Calculated properties

Calculations on Rh3Sn on amorphous HfO2 with r2SCAN with HSE06 band edges (remark: a learned potential made the glass; doubtful) yield a ΦBp of 3.414 eV.